| crystal | space group | case | method | remark | result | measured |
|---|---|---|---|---|---|---|
| 24R-SiC | - | (0001) plane strained biaxially by +1.5% | Tersoff (force field) | - | elastic strain energy 8.355 meV per atom; ⟨σ$_{∥}$⟩ (tension positive) 8.381 GPa | - |
| BaFe$_{2}$ZrO$_{6}$ | P4/mmm, no. 123 | - | GGA-PBE | - | net spin moment 0.50 Bohr magnetons per atom | - |
| Nb$_{3}$AsP$_{2}$ | Cm, no. 8 | Cm configuration, 25% heteroatomic pairs | GGA-PBEsol | - | average DOS within approximately ±0.4 eV of the Fermi level 0.268 states/eV per atom; E$_{rel}$ (reference: Cm ordering, 50% unlike pairs) -3.201 meV per atom | - |
| GaAlO$_{3}$ | R$\bar{3}$, no. 148 | at 4.5 GPa | GGA-PBEsol | - | volume 9.0 A^3/atom | - |
| ordered GaTe$_{0.5}$S$_{0.5}$ | P4/mmm, no. 123 | - | LDA | - | average DOS within approximately ±0.2 eV of the Fermi level 0.323 states/eV per atom; ⟨v$_{F}$⟩ 9.336 10⁵ m/s | - |
| SrPbZr$_{2}$O$_{6}$ | I$\bar{4}$2m, no. 121 | - | mBJ | - | calculated band-gap energy 4.20 eV | - |
| ordered Ge$_{0.25}$Si$_{0.75}$O$_{2}$ | C2, no. 5 | - | GGA-PBE | - | harmonic mean of the directional hole effective masses 2.381 m0 | - |
| ordered NbS$_{1.5}$Se$_{0.5}$ | P3m1, no. 156 | under biaxial strain of +2% in the (0001) plane, other dimensions fixed | LDA | - | average DOS within approximately ±0.2 eV of the Fermi level 0.921 states/eV per atom | - |
| Sc$_{2}$AgCuCl$_{8}$ | P$\bar{4}$, no. 81 | under biaxial strain of +4.5% in the (110) plane, other dimensions fixed | GGA-PBEsol | - | elastic strain energy 4.456 meV per atom; ⟨σ$_{∥}$⟩ (tension positive) 0.652 GPa | - |
| Zr$_{2}$Rh$_{4}$AlPb | R$\bar{3}$m, no. 166 | - | rVV10 | - | calculated band-gap energy 0.00 eV | - |
| alpha-quartz GeO$_{2}$ | - | - | LDA | - | relative energy vs. the I$\bar{4}$m2 polymorph -38.81 meV per atom | - |
| Hf$_{2}$ZrGeSi$_{2}$N$_{8}$ | C2, no. 5 | uniaxial strain ∥ [010]: +2%, transverse dimensions constant | vdW-DF-cx | - | calculated minimum direct band gap 1.793 eV | - |
| 2H-Ag | - | - | r²SCAN | - | bulk modulus B$_{0}$ 102 GPa | Ag (Fm-3m): bulk modulus = 103.6 GPa (single crystal, from (C11+2C12)/3, ultrasonic) |
| MoAl | Cmmm, no. 65 | +3% uniaxial deformation along [100] | rSCAN | doubtful | ⟨v$_{F}$⟩ 6.359 10⁵ m/s | - |
| Na$_{2}$HgO$_{2}$ | I4/mmm, no. 139 | (001) plane strained biaxially by +2.4% | GGA-PBE | without LO-TO splitting | ω$_{max}$(Γ) 603 1/cm | - |
| TaFeAl$_{10}$ | P312, no. 149 | - | PET-OMat-S (machine-learned potential) | - | volume 15.4 A^3/atom | - |
| AlBNAs | P$\bar{6}$m2, no. 187 | (0001) plane strained biaxially by +0.5% | PBE+D3(BJ) | - | strain perpendicular to the (0001) plane -0.148 % | - |
| PbCr$_{4}$O$_{9}$ | P2/c, no. 13 | - | r²SCAN | - | calculated E$_{CBM}$ − E$_{VBM}$ over the mesh k-points only (may exceed the true E$_{g}$, taken as 0 if below 0.1 eV) 0.00 eV | - |
| Zr$_{3}$Si$_{5}$C$_{8}$ | P3m1, no. 156 | - | GGA-PBEsol | - | calculated band-gap energy 0.76 eV | - |
| TiAl | P4/nmm, no. 129 | +2% uniaxial deformation along [110] | RPBE | - | volume 17.0 A^3/atom | - |
| C40 VSi$_{2}$ | P6$_{4}$22, no. 181 | -4.5% uniaxial deformation along [11$\bar{2}$0] | GGA-PBE | - | average DOS within approximately ±0.2 eV of the Fermi level 0.586 states/eV per atom; elastic strain energy 31.64 meV per atom; stress along the uniaxial loading direction (positive for tension) -18.29 GPa | - |
| B1 YSb | - | same cell size and shape as YBi | GGA-PBE | - | mean NN distance 3.165 Å; mean Sb-site bond distance (CN = 6) 3.165 Å | - |
| Hg$_{4}$BeSeTe$_{4}$ | R3m, no. 160 | - | PET-OMAD-S (machine-learned potential) | - | modulus of rigidity (Hill average) 13.23 GPa; VRH Young's modulus 36.10 GPa; elastic stiffness constant C$_{11}$ 62.05 GPa; elastic stiffness constant C$_{12}$ 33.16 GPa; elastic stiffness constant C$_{13}$ 32.66 GPa; elastic stiffness constant C$_{33}$ 82.63 GPa | - |
| SrHI | P4/nmm, no. 129 | - | PBE+D3(BJ) | - | lowest Γ-point phonon frequency excluding acoustic modes (imaginary reported as negative) 66.87 1/cm; ε$_{∞}$ (isotropic average) 4.513; directionally averaged long-wavelength refractive index 2.124; optical anisotropy Δn (n$_{e}$ − n$_{o}$) 0.018 | - |
| TcO$_{2}$ | Fm$\bar{3}$m, no. 225 | - | GGA-PBEsol | - | ρ$_{calc}$ 7.794 g/cm³; mean NN distance 2.079 Å; cell length a 4.802 Å; closest interatomic contact involving technetium 2.079 Å | TcO2 (P21/c): density = 6.9 g/cm³ |
| low kalsilite (KAlSiO$_{4}$) | - | (0001) plane strained biaxially by +2% | GGA-PBEsol | - | ε$_{∞}$ (isotropic average) 2.447; directionally averaged long-wavelength refractive index 1.564; optical anisotropy Δn (n$_{e}$ − n$_{o}$) -0.011 | unstrained KAlSiO4 (kalsilite, P63): refractive index = 1.542 (at 589 nm), size of the birefringence = 0.005 (at 589 nm) |
| GdCo$_{6}$Ni$_{3}$As$_{5}$ | P6$_{3}$/mmc, no. 194 | - | PBE+U | - | net spin moment 0.61 Bohr magnetons per atom | - |
| Al4PAs3 | Amm2 | - | PBEsol+D3(BJ) | - | calculated minimum direct band gap 1.242 eV | - |
| ordered Ge$_{0.2}$Si$_{0.8}$C | Imm2, no. 44 | same cell size and shape as SnSi$_{4}$C$_{5}$ | GGA-PBE | - | mean NN distance 1.942 Å; mean Ge-site bond distance (CN = 4) 2.024 Å | - |
| WMoSe$_{2}$Te$_{2}$ | P$\bar{6}$m2, no. 187 | under biaxial strain of +2.4% in the (0001) plane, other dimensions fixed | rev-vdW-DF2 | doubtful: the gap is so narrow that the bands may be inverted | harmonic mean of the directional hole effective masses 0.607 m0 | - |
| PbZnSeTe | P3m1, no. 156 | - | PET-MAD-S 1.6 (machine-learned potential) | - | volume 33.8 A^3/atom | - |
| Hf$_{3}$P$_{2}$S$_{3}$ | P$\bar{6}$2m, no. 189 | - | PW91 | - | average DOS within approximately ±0.2 eV of the Fermi level 0.148 states/eV per atom | - |